Simulation summary

compound  case  functional  remark  log₁₀ of the uptake-rate ratio of oxidized Mo to SiO₂ at 150 °C  log₁₀ of the uptake-rate ratio of oxidized Mo to SiO₂ at 250 °C  log₁₀ of the uptake-rate ratio of oxidized Mo to SiO₂ at 350 °C
Mo native oxide (a-MoO₃ model, OH density 4.1 nm⁻²) versus a-SiO₂ (OH density 4.1 nm⁻²)  initial uptake of (cyclopentadienyl)trimethoxohafnium with no inhibitor, precursor partial pressure 10 Pa  transition-state theory on optB88-vdW//r²SCAN+rVV10 (no better than guessing on published processes)  r2SCAN+rVV10 missed its lab check on sticking probabilities; first steps on ideal surfaces, not a film's selectivity; one patch of a glass that a learned potential made; the slab has a lower form; this approach missed its lab check on selectivity; uptake on oxidised Mo is rough  0.0  0.0  0.0